First-principles data

Compound  Space group  Functional  Result
Sr2Ir2Zn  Immm  r2SCAN meta-GGA  permittivity at 633 nm (ε1) -2.0; permittivity at 633 nm (ε2) 16
La2Ga2Si  Cmcm  r2SCAN meta-GGA  plasma frequency 2.86 eV; rms Fermi velocity 4.10 ×10⁵ m/s; resistivity times mean free path 26.2 ×10⁻¹⁶ Ω m²; lowest plasma frequency 1.76 eV; highest plasma frequency 3.83 eV; resistivity times mean free path along best axis 14.3 ×10⁻¹⁶ Ω m²
Zr2SnGeTe2  P-4m2  r2SCAN meta-GGA  mean Bader charge (Zr) 1.56 e; mean Bader charge (Sn) -0.35 e; mean Bader charge (Ge) -0.82 e; mean Bader charge (Te) -0.97 e
Cs3LiTh2S6  C2/m  r²SCAN+rVV10  volume 30 Å³ per atom